Simulation summary

rev-vdW-DF2//r²SCAN+rVV10 gives the reaction O-H* + IMe → O* and (IMe·H)* (IMe = 1,3-dimethylimidazol-2-ylidene) on amorphous Al2O3 surface with an OH density of 7.2 nm⁻² (1.11 nm² cell) (remark: not checked against measurements; one patch of a glass that a learned potential made; the slab has a lower form) an E(adsorbed products) − E(separated reactants) of -1.72 eV. r²SCAN+rVV10 predicts that the reaction [C4H9S]* + HfCl4 → Cl* + [C4H9S]HfCl3 at a full inhibitor layer of butanethiol (bound by BuSH → C4H9S* + ½ H2; 5.7 per nm²) on clean Ru(0001) (1.57 nm² cell) (remark: not checked against measurements; the separated products may be too high) has an energy of the separated products relative to the separated reactants of 1.37 eV.